DFT results

[DFT-PBEsol] beta-tin(IV) nitride (P63/m): formation energy = 0.2 eV atom⁻¹